First-principles data

| compound | symmetry | case | functional | result |
|---|---|---|---|---|
| tetragonal NdOsSi3 | I4mm, #107 | 189Os Mössbauer spectrum | r2SCAN | nuclear quadrupole coupling constant of osmium -4.37 mm/s; Os-site Vzz -6.14 ×10²¹ V/m²; Os quadrupolar asymmetry parameter ηQ 0.00 |
| hexagonal CeCuSn | P63/mmc, #194 | - | r2SCAN | L* value 73; redness (a*) 0.00; b* value 10; CIELAB chroma C* 10 |
| Ti2In5 | P4/mbm | Ti 2p core level, reference: titanium, in space group 194 | r2SCAN | binding energy shift ΔEB 0.15 eV; screening correction to the initial-state core-level shift -0.23 eV |
| tetragonal AgAlSnSe4 | I-4, #82 | - | r²SCAN+rVV10 | Ag root mean square displacement (1D RMSD) at 298 K 0.163 angstrom; Al root mean square displacement (1D RMSD) at 298 K 0.120 angstrom; Sn root mean square displacement (1D RMSD) at 298 K 0.110 angstrom; Se root mean square displacement (1D RMSD) at 298 K 0.122 angstrom |
| Rb5AuH4 | C2/m | - | r²SCAN+rVV10 | Au-site Vzz -3.74 ×10²¹ V/m²; Au quadrupolar asymmetry parameter ηQ 0.68; abs(CQ) for Au 49.5 MHz; frequency of the uppermost Au NQR line 26.6 MHz |
| tetragonal La2Pt2Ag | P4/mbm, #127 | - | r2SCAN | Pt-site Vzz 19.1 ×10²¹ V/m²; Pt quadrupolar asymmetry parameter ηQ 0.55 |
| orthorhombic Co5Ni6Pd | Cmmm, #65 | - | r²SCAN with spin–orbit coupling | magnetocrystalline anisotropy K 0.19 MJ/m³; magnetic anisotropy energy (MAE) 0.014 meV per magnetic atom; magnetocrystalline anisotropy field μ₀H_A 0.37 T; dimensionless magnetic hardness (κ) 0.38; theoretical (BH)_max 266 kJ/m³ |
| Rb2HgAuI6 | C2/m | 197Au Mössbauer spectrum | r²SCAN+rVV10 | Au quadrupole splitting 1.69 mm/s; Au-site Vzz 15.9 ×10²¹ V/m²; Au quadrupolar asymmetry parameter ηQ 0.03 |
| Ruddlesden-Popper Ba2SnO4 | I4/mmm, #139 | gadolinium replacing barium, in the growth that favours it most | r²SCAN with HSE06 band edges | defect formation energy of the +1 charge state for EF at the valence band edge -1.59 eV; defect formation energy of the 0 charge state for EF at the valence band edge 2.57 eV; defect formation energy of the -1 charge state for EF at the valence band edge 6.44 eV |
| cubic Cu3NbS4 (110)/orthorhombic LaFeO3 (100) junction | - | - | r²SCAN+rVV10 | ideal work of separation 1.03 J/m^2; dipole-induced potential shift at the interface 2.15 eV |
| monoclinic CaMn5O7 | P21/m, #11 | - | r²SCAN+U | shortest Mn–O bond length 1.89 angstrom; shortest Ca–O bond length 2.21 angstrom |
| trigonal ZnIrTeO6 | P-31c, #163 | - | r²SCAN shifted to the HSE06 gap | direct absorption coefficient at 589 nm 33 per μm |
| kesterite Cu2ZnGeTe4 (001)/cubic AlP (100) junction | - | - | r²SCAN+rVV10 | dipole-induced potential shift at the interface 0.00 eV |
| Y2Co5Ga2 | R-3m | - | r²SCAN with spin–orbit coupling | magnetocrystalline anisotropy K -0.35 MJ/m³; magnetic anisotropy energy (MAE) -0.059 meV per magnetic atom |
| tetragonal Hf3Co2Ir | P4/mmm, #123 | - | r²SCAN with spin–orbit coupling | magnetocrystalline anisotropy K 0.48 MJ/m³; magnetic anisotropy energy (MAE) 0.15 meV per magnetic atom; magnetocrystalline anisotropy field μ₀H_A 4.0 T; dimensionless magnetic hardness (κ) 2.60; theoretical (BH)_max 18 kJ/m³ |
| Ba2Mg6RhZn | R-3m | - | r2SCAN | Ba-site Vzz -6.15 ×10²¹ V/m²; Ba quadrupolar asymmetry parameter ηQ 0.00; abs(CQ) for Ba 35.1 MHz; frequency of the uppermost Ba NQR line 17.6 MHz; Mg-site Vzz -2.45 ×10²¹ V/m²; Mg quadrupolar asymmetry parameter ηQ 0.13 |